## cuprite (Cu2O), N incorporated on the O sublattice, minimum-energy configuration at every charge state
HSE results
remark: not checked against measurements
relaxation volume in charge state 0: -1.7 Å³

## wurtzite GaN (P63mc), Se on N's site, in its lowest form at each charge
HSE results
remark: not checked against measurements
charge-state +1 relaxation volume, Fermi level pinned to the valence band edge: 16.5 Å³
defect relaxation volume in charge state +1 at EF = E_CBM: 22.6 Å³
∂E^f/∂ε_biax, (001) plane, tensile ε > 0, q = +1, EF = VBM: -329 meV/%
strain coefficient of the formation energy for uniaxial stress along [100], tension positive, charge state q = +1, EF = VBM: -112 meV/%